First-principles data

DFT (r2SCAN) predicts that Sr2Ni4SnSb3 (P-4m2) has a total DOS at the Fermi energy calculated with SOC of 0.54 per eV per atom.
DFT (r2SCAN) predicts that ordered Zr4.5Ti0.5In (P4/mmm, tetragonal) has a real permittivity ε′ at 633 nm of -5.7 and an imaginary part of the dielectric constant at a wavelength of 633 nm of 22.
DFT (r2SCAN) gives the lanthanum platinum phosphide LaPt2P2 (P4/nmm, tetragonal) a plasma energy ħω_p of 3.81 eV, a Fermi velocity v_F (rms) of 6.41 ×10⁵ m/s, an interconnect figure of merit ρλ of 22.5 ×10⁻¹⁶ Ω m², a minimum unscreened plasma frequency of 2.66 eV, a largest principal plasma frequency of 4.27 eV and a resistivity × MFP along the best axis of 17.6 ×10⁻¹⁶ Ω m².
DFT (r2SCAN) predicts that the calcium silver oxide CaAg3O4 (Pm-3n, cubic) has a cell volume per atom of 13 Å3/atom.